Computed values

At the r2SCAN + T-matrix and Boltzmann transport level, a substitutional chromium impurity at the indium site in cubic indium monophosphide (space group F-43m) (uncharged, 3 unpaired e⁻) (remark: this method missed its lab check; leaves out scattering by the defect's spin or reorientation; rough, as its electronic state depends on the k-points) shows a threshold defect concentration (lowering the lattice thermal conductivity at 300 K by 10%) of 8.6e+17 cm⁻³ and a threshold defect concentration (lowering the lattice thermal conductivity at 300 K by 50%) of 1.3e+19 cm⁻³.
At the rev-vdW-DF2 level, an ordered monolayer of the phosphonic acid C12H11O3P (R-PO(OH)2 → RPO3H* + ½ H2, R = biphenyl-4-yl) on clean Ir(111) (5.24 molecules/nm², 2 per cell) (remark: this kind of calculation missed its lab check; such tilts were far too large) shows a mean tilt of the tails from the surface normal of 2 degrees.